DFT results

* (11-20) BeBaPH surface in P3m1, No. 156, 6.0-Å-thick slab: r2SCAN+D4 γ_surf 0.7 J m-2
* (100) PtY5S4 surface in I4/mmm, No. 139, 5.9-Å-thick slab: r2SCAN γ_surf 1.2 J m-2
* (110) CuRu2NbTa2 surface in P4mm, No. 99, 8.5-Å-thick slab: HSE12s (remark: doubtful: it includes the strain energy of another functional's geometry) γ_surf 2.3 J m-2
* MgZr in P4/nmm, (101) surface, 8.7 Å film: r2SCAN γ_surf 1.4 J m-2